Computed values

With HSE06 ΔSCF on r2SCAN+rVV10 geometries, we obtain for a surface Ga atom (bonded to 3 N, and to C of the adsorbate; 0.1 Å below the adsorbate-free surface's top heavy atom) beside intact adsorbed acetylacetone (enol) on bare GaN(10-10) (coverage 1.01 per nm²) (remark: its lab check passed, but had no case like this; at best metastable, as a reacted form is lower) a ΔBE(Ga 2p3/2) vs. the substrate peak of 0.49 eV.